1. SnNi3 [Pmmn, #59]: DFT (PBE) formation energy from the elements -0.18 eV/atom; vs experimental value: SnNi3 (LT, P63/mmc): formation enthalpy -99.6 kJ/mol, or -0.258 eV/atom (298 K, nominal composition Ni0.74Sn0.26, tin solution calorimetry)
2. ZrHfSrBaO6 [Pmmm, #47]: HSEsol computed energy gap 4.79 eV